Simulation summary

formula  space group  functional  remark  result
GaCr3S5  P1  r2SCAN  -  elastic constant C44 26.0 GPa; elastic constant C55 42.3 GPa; elastic constant C66 23.6 GPa; elastic constant C14 0.6 GPa; elastic constant C15 0.0 GPa; elastic constant C16 0.2 GPa
CuMg(SeO3)2  C2/m  r2SCAN  -  elastic constant C46 13.6 GPa
C16H20S2Si2  P21/c  r2SCAN+rVV10  -  elastic constant C46 -0.7 GPa
C6H8Cu2I2N2  P-1  r2SCAN+rVV10  -  elastic constant C11 21.1 GPa; elastic constant C12 11.5 GPa; elastic constant C13 10.9 GPa; elastic constant C22 31.8 GPa; elastic constant C23 13.9 GPa; elastic constant C33 32.1 GPa
CuAl  Pmmn  r2SCAN  -  elastic constant C44 83.7 GPa; elastic constant C55 82.4 GPa; elastic constant C66 64.9 GPa
Zr6BCl14  Cmce  r2SCAN  -  elastic constant C44 23.5 GPa; elastic constant C55 22.0 GPa; elastic constant C66 11.2 GPa
LaMgAuAl2  Imm2  r2SCAN  -  elastic constant C11 124 GPa; elastic constant C12 40.0 GPa; elastic constant C13 61.1 GPa; elastic constant C22 138 GPa; elastic constant C23 54.6 GPa; elastic constant C33 116 GPa
LiBi3O4Br2  Amm2  r2SCAN  -  elastic constant C44 15.3 GPa; elastic constant C55 13.2 GPa; elastic constant C66 22.7 GPa
CuAgAu4Zn2  R-3m  r2SCAN  -  elastic constant C11 190 GPa; elastic constant C12 122 GPa; elastic constant C13 104 GPa; elastic constant C33 180 GPa; elastic constant C44 17.3 GPa; elastic constant C14 -21.6 GPa
Ag2SnTe3  Imm2  r2SCAN+rVV10  -  elastic constant C11 62.2 GPa; elastic constant C12 30.3 GPa; elastic constant C13 40.4 GPa; elastic constant C22 63.7 GPa; elastic constant C23 36.5 GPa; elastic constant C33 50.8 GPa
Ti2Ta3Mo4  P-3m1  r2SCAN  -  elastic constant C11 272 GPa; elastic constant C12 169 GPa; elastic constant C13 153 GPa; elastic constant C33 320 GPa; elastic constant C44 61.0 GPa; elastic constant C14 -22.0 GPa
SrCuScS3  Cmcm  r2SCAN  -  elastic constant C11 152 GPa; elastic constant C12 41.7 GPa; elastic constant C13 30.3 GPa; elastic constant C22 107 GPa; elastic constant C23 35.0 GPa; elastic constant C33 132 GPa
Ba2ZnSn2  C2/m  r2SCAN  -  elastic constant C44 30.4 GPa; elastic constant C55 18.8 GPa; elastic constant C66 19.7 GPa; elastic constant C15 -0.8 GPa; elastic constant C25 0.0 GPa; elastic constant C35 -3.2 GPa
TiNbPt2  Cmmm  r2SCAN  -  elastic constant C44 131 GPa; elastic constant C55 49.5 GPa; elastic constant C66 133 GPa
Y3Cu2Ga4  C2/m  r2SCAN  -  elastic constant C46 -2.6 GPa
Ba2MgSi2O7  C2/c  r2SCAN  -  elastic constant C11 159 GPa; elastic constant C12 50.5 GPa; elastic constant C13 59.5 GPa; elastic constant C22 128 GPa; elastic constant C23 49.3 GPa; elastic constant C33 142 GPa
La2Ni3  Immm  r2SCAN  -  elastic constant C44 -3.8 GPa; elastic constant C55 5.6 GPa; elastic constant C66 47.5 GPa
SrAgAu2Al  I-4m2  r2SCAN  -  elastic constant C11 84.1 GPa; elastic constant C12 62.9 GPa; elastic constant C13 71.9 GPa; elastic constant C33 117 GPa; elastic constant C44 9.5 GPa; elastic constant C66 18.0 GPa
Ba3Zn2Ga2  C2/m  r2SCAN  -  elastic constant C46 -3.4 GPa
In4Sn  C2/m  r2SCAN  elastically unstable  elastic constant C44 2.4 GPa; elastic constant C55 4.4 GPa; elastic constant C66 4.8 GPa; elastic constant C15 0.9 GPa; elastic constant C25 2.2 GPa; elastic constant C35 -3.4 GPa
K2PtF6  P-3m1  r2SCAN  -  elastic constant C11 64.3 GPa; elastic constant C12 23.0 GPa; elastic constant C13 20.9 GPa; elastic constant C33 47.1 GPa; elastic constant C44 13.6 GPa; elastic constant C14 -2.8 GPa
MgRu2Si2  P4/mbm  r2SCAN  -  elastic constant C11 294 GPa; elastic constant C12 189 GPa; elastic constant C13 95.1 GPa; elastic constant C33 436 GPa; elastic constant C44 83.8 GPa; elastic constant C66 64.1 GPa
Ca2Ag2Sn  C2/c  r2SCAN  -  elastic constant C44 27.4 GPa; elastic constant C55 32.6 GPa; elastic constant C66 16.9 GPa; elastic constant C15 -13.8 GPa; elastic constant C25 7.7 GPa; elastic constant C35 -7.1 GPa
Sr2PdZn3Ge4  P-4m2  r2SCAN  -  elastic constant C11 102 GPa; elastic constant C12 48.4 GPa; elastic constant C13 53.5 GPa; elastic constant C33 116 GPa; elastic constant C44 36.9 GPa; elastic constant C66 29.1 GPa